cubic Zn₄SeS₃ (P-43m), Zr_Zn, atomically ordered alloy
functional: DD-RSH-CAM
remark: a charge may not be stable
lower limit of the stable charge states: -1 e

Ga3AlP4 (P-43m), interstitial N, an ordered alloy
functional: DD-RSH-CAM
remark: a lower state may be missing; this method missed its lab check
lower limit of the stable charge states: -1 e

cristobalite-like GeSe₂ (I-42d), Agᵢ
functional: DD-RSH-CAM
remark: a lower state may be missing; a charge may not be stable; a further charge may be stable; this method missed its lab check
lower limit of the stable charge states: -2 e

MgZn3Se4 (P-43m), Ir on Mg's site, an ordered alloy
functional: HSE06
lower limit of the stable charge states: -1 e